First-principles data

crystal; system; theory; remark; highest occupied level of the slab relative to the vacuum level before reaction [eV]; pre-reaction lowest unoccupied energy level of the slab with respect to vacuum [eV]; highest occupied energy level of the slab relative to vacuum after the reaction step and removal of any gaseous product [eV]; vacuum-aligned lowest unoccupied level of the product slab, free of gaseous products [eV]
noncrystalline SiO2 surface with 4.1 OH per 100 Å²; "etch step (*O)SiF3 + CHF3(g) → *OCHF2 + SiF4(g) (CHF3 breaking the last Si-O back bond; once the site has reacted with 2 HF), at the Si that starts bonded to F at 1.56, F at 1.57, F at 1.57 and O at 1.60 Å, whose 1.60 Å bond breaks, 1.45 nm² cell"; r²SCAN+rVV10; "one patch of a glass that a learned potential made; one site of one small amorphous model; the surface is metastable, as it has a lower form"; -8.19; -1.76; -8.08; -1.82